DFT results

ordered Mo0.5W0.5GeSi [#12] by r²SCAN -> average nearest-neighbor distance at the 10-coordinate Mo site 2.649 angstrom
Mo2GeSi3 [C2] by r²SCAN -> average nearest-neighbor distance at the 10-coordinate Mo site 2.645 angstrom